Computed values

Formula & Symmetry & Functional & Energy of formation [eV/atom] \\
\hline
LaHfTa3O11 (lanthanum hafnium tantalum oxide) & C2 & r2SCAN & -3.4 \\